Computed values

formula; case; method; remark; result
HfO2 (amorphous, 6.7 surface OH per nm²); Cl atom (bonded to 3 F, and to O of the surface) of intact adsorbed ClF3, θ = 0.84 nm⁻²; r2SCAN on r2SCAN+rVV10 geometries; "one small patch, and a learned potential made the glass; at best metastable, as a reacted form is lower"; Bader charge on Cl in the ground state 1.12 e
adsorbate-free Si(100) with buckled Si-Si dimers in a p(2×2) arrangement; "Cl atom (in Cl2MoO; bonded to Mo; Cl-Mo 2.32 Å) of reacted MoOCl4 (split into Cl2MoO (on Si) and 2 × Cl (on Si)), θ = 0.85 nm⁻²"; r2SCAN on r2SCAN+rVV10 geometries; "other products may be lower; less sure, as electrons probably drifted into a level that the hole pulls down"; "Bader charge of Cl with the core hole (hole charge included) 0.01 e; increase in the adsorbate's Bader electron population with the core hole (an overestimate of the charge transfer) 0.38"
α-cristobalite SiO2(101) with 4.9 single silanols per nm²; "Cl atom (in BClHO; bonded to B) of the adsorbed product of the step O-BCl2* + H2O → O-BCl(OH)* + HCl (earlier: BCl3 binds at O-H and loses Cl as HCl), coverage 0.61 per nm²"; r2SCAN on r2SCAN+rVV10 geometries; the product may have lower forms; "Bader charge on Cl in the ground state -0.72 e; Bader charge of Cl with the core hole (hole charge included) 0.07 e; increase in the adsorbate's Bader electron population with the core hole (an overestimate of the charge transfer) 0.14"
clean GaN(10-10) slab; "Cl atom (in Cl2MoO2; bonded to Mo) of reacted MoO2Cl2 (split into ClMoO2 (on Ga and N) and Cl (on Ga)), θ = 1.01 nm⁻²"; r2SCAN on r2SCAN+rVV10 geometries; other products may be lower; Bader charge on Cl in the ground state -0.47 e
α-Al2O3 (0001) (hydroxylated, bridging OH: 15.3 nm⁻²); "Cl atom (in Cl2Zr; bonded to Zr) of the adsorbed product of the step O-H* + O-ZrCl3* → (O)2ZrCl2* + HCl (earlier: ZrCl4 binds at O-H and loses Cl as HCl), θ = 0.73 nm⁻²"; r2SCAN on r2SCAN+rVV10 geometries; the product may have lower forms; "Bader charge on Cl in the ground state -0.70 e; Bader charge of Cl with the core hole (hole charge included) 0.06 e; increase in the adsorbate's Bader electron population with the core hole (an overestimate of the charge transfer) 0.24"
clean NiSi(010) (Pnma setting, b the shortest axis); Cl atom (bonded to Al, and to Si of the surface) of intact adsorbed AlCl3, θ = 0.89 nm⁻²; r2SCAN on r2SCAN+rVV10 geometries; "the thin slab distorts; the surface is metastable, as it has a lower form"; "Bader charge on Cl in the ground state -0.80 e; Bader charge of Cl with the core hole (hole charge included) -0.13 e; increase in the adsorbate's Bader electron population with the core hole (an overestimate of the charge transfer) 0.45"
bare Ir(111); "Cl atom (in CH3Cl2Si; bonded to Si) of reacted SiMeCl3 (split into CH3Cl2Si (on Ir) and Cl (on Ir)), coverage 0.98 per nm²"; r2SCAN on r2SCAN+rVV10 geometries; other products may be lower; "Bader charge on Cl in the ground state -0.75 e; Bader charge of Cl with the core hole (hole charge included) -0.04 e; increase in the adsorbate's Bader electron population with the core hole (an overestimate of the charge transfer) 0.68"
Ru(0001)-(2×2) with 0.25 ML of O in hcp sites; "Cl atom (bonded to Mo, and to Ru of the surface; one of 2 alike) of intact adsorbed MoO2Cl2, θ = 0.99 nm⁻²"; r2SCAN on r2SCAN+rVV10 geometries; at best metastable, as a reacted form is lower; "Bader charge on Cl in the ground state -0.51 e; Bader charge of Cl with the core hole (hole charge included) 0.01 e; increase in the adsorbate's Bader electron population with the core hole (an overestimate of the charge transfer) 0.61"
bare C54-TiSi2(001); Cl atom (bonded to Ti and Si of the surface) of reacted Si2Cl6 (split into Cl2Si2 (on Si and Ti), 3 × Cl (on Ti) and Cl (on Si and Ti)), coverage 0.64 per nm²; r2SCAN on r2SCAN+rVV10 geometries; "the thin slab distorts; the surface is metastable, as it has a lower form; other products may be lower"; "Bader charge on Cl in the ground state -0.66 e; Bader charge of Cl with the core hole (hole charge included) -0.07 e; increase in the adsorbate's Bader electron population with the core hole (an overestimate of the charge transfer) 0.56"
clean TiN(100) slab; "Cl atom (in Cl4Mo; bonded to Mo, and to Ti of the surface; one of 4 alike) of the adsorbed product of the step MoCl5 → MoCl4* + Cl*, θ = 0.86 nm⁻²"; r2SCAN on r2SCAN+rVV10 geometries; the product may have lower forms; "Bader charge on Cl in the ground state -0.63 e; Bader charge of Cl with the core hole (hole charge included) -0.05 e; increase in the adsorbate's Bader electron population with the core hole (an overestimate of the charge transfer) 0.75; max–min spread in initial-state Cl 2p3/2 chemical shifts among like atoms 0.19 eV"
bare RuAl(110); Cl atom (bonded to Al and 2 Ru of the surface) of reacted TiCl4 (split into Cl3Ti (on Al and Ru) and Cl (on Al and Ru)), coverage 1.00 per nm²; r2SCAN on r2SCAN+rVV10 geometries; other products may be lower; "Bader charge on Cl in the ground state -0.64 e; Bader charge of Cl with the core hole (hole charge included) -0.11 e; increase in the adsorbate's Bader electron population with the core hole (an overestimate of the charge transfer) 0.54"
bare Mo(110); "Cl atom (in AlCl; bonded to Al) of reacted AlCl3 (split into AlCl (on Mo) and 2 × Cl (on Mo)), coverage 0.89 per nm²"; r2SCAN on r2SCAN+rVV10 geometries; other products may be lower; Bader charge on Cl in the ground state -0.81 e
clean GaAs(110) slab; "Cl atom (in Cl3Si; bonded to Si; one of 3 alike) of reacted SiCl4 (split into Cl3Si (on As) and Cl (on Ga)), θ = 0.74 nm⁻²"; r2SCAN on r2SCAN+rVV10 geometries; other products may be lower; "Bader charge on Cl in the ground state -0.74 e; Bader charge of Cl with the core hole (hole charge included) -0.03 e; increase in the adsorbate's Bader electron population with the core hole (an overestimate of the charge transfer) 0.38; max–min spread in initial-state Cl 2p3/2 chemical shifts among like atoms 0.36 eV"